Calculated properties

- hexagonal palladium silicide (Pd2Si) (P-62m), oxygen in an interstitial position, additional low-lying site, O in 2-fold Si coordination, offset by 1.75 Å from the nearest unrelaxed Si position: r2SCAN shortest O-Si distance 1.71 Å
- O interstitial at the (2 -3 5)/(-1 0 -1) asymmetric GB (104°) of NiSi (MnP structure), stability rank 3 (of 156 sites, from the most stable down) by ML interatomic potential, 0.79 solute atoms per nm² of area: r2SCAN (remark: the solute changed the boundary's structure; may depend on the cell's size) shortest O-Si distance 1.70 Å, Bader charge of the O solute -1.77 e, Voronoi volume of the O solute 12.5 Å³
- orthorhombic titanium monosilicide (TiSi) (Pnma), oxygen in an interstitial position, ground-state configuration, O adjacent to 1 Si and 3 Ti: r2SCAN shortest O-Si distance 1.69 Å, shortest O-Ti distance 1.99 Å, distance of O from the nearest ideal Si site 1.49 Å
- interstitial O at the asymmetric 61.9° grain boundary (1 -5 5)/(-7 -1 1) (Σ17) in fluorite CoSi2, site ranked 70 of 77 from the most stable by a learned potential, 0.99 solute atoms per nm²: r2SCAN (remark: may depend on the cell's size) shortest O-Si distance 1.66 Å, Voronoi volume of the O solute 11.2 Å³
- O at the asymmetric 82° grain boundary (-1 3 -2)/(-1 0 1) in C54 TiSi2, lowest arrangement found, 4.97 solute atoms per nm², with a the shortest axis and c the longest: r2SCAN (remark: the solute changed the boundary's structure; a lower structure may exist) shortest O-Si distance 1.68 Å, mean Bader charge of the O solute atoms -1.52 e, mean Voronoi volume of the O solute atoms 12.3 Å³